Calculated properties

Calculations on Ge in an interstitial position in cubic BN (No. 216) (at the global minimum of its migration energy profile) with GGA-PBEsol (remark: not checked against measurements) yield a lowest principal value of the elastic dipole (positive if it expands the crystal) (charge 0) of 31.7 eV, a middle principal value of the elastic dipole (positive if it expands the crystal) (charge 0) of 46.4 eV and a highest principal value of the elastic dipole (positive if it expands the crystal) (charge 0) of 73.7 eV.
With r²SCAN, we obtain for Ni on Ta's site next to a vacancy of Ta in theta-TaN (P-6m2) (in the lowest form on its migration path) (remark: a rival form or path lies close; not checked against measurements) a lowest principal value of the elastic dipole (positive if it expands the crystal) of -17.8 eV, a middle principal value of the elastic dipole (positive if it expands the crystal) of -5.6 eV and a highest principal value of the elastic dipole (positive if it expands the crystal) of -5.6 eV.
With HSE, we obtain for a defect pair of substitutional Al and substitutional Sb in diamond cubic Si (No. 227) (ground-state structure at each charge state q) a lowest principal value of the elastic dipole (positive if it expands the crystal) (charge 0) of 9.3 eV, a middle principal value of the elastic dipole (positive if it expands the crystal) (charge 0) of 10.2 eV and a highest principal value of the elastic dipole (positive if it expands the crystal) (charge 0) of 10.2 eV.
Calculations on a defect pair of an Al-on-Si substitution and a B-on-C substitution in 3C-SiC (ground-state structure at each charge state q) with HSE (remark: not checked against measurements) yield a lowest principal value of the elastic dipole (positive if it expands the crystal) (charge 0) of 2.5 eV, a middle principal value of the elastic dipole (positive if it expands the crystal) (charge 0) of 16.9 eV and a highest principal value of the elastic dipole (positive if it expands the crystal) (charge 0) of 16.9 eV.